Calculated properties

a regular Si-O bond near the interface of Si4O5N2 on Si(001), 1.4 Å into the amorphous Si4O5N2 from interface 1, total charge 0, reaction: among the atoms of Si-O + H2, a step that breaks H-H and forms Si-H and O-H
functional: RPBE
remark: one path at one site in one model; not checked against measurements
E_IS relative to neutral site + H2(g): 0.12 eV

intact Ge-O bond near the GeO2/Ge interface on the (001) face, 1.4 Å into the amorphous GeO2 from interface 1, total charge 0, reaction: Ge-O + H2 → Ge-H + H-O
functional: HISS
remark: one path at one site in one model; may include a change elsewhere in the stack; not checked against measurements
E_IS relative to neutral site + H2(g): 0.15 eV
energy at the top of the minimum-energy path relative to the unreacted neutral site and isolated H2: 1.81 eV
E_FS relative to neutral site + H2(g): -0.15 eV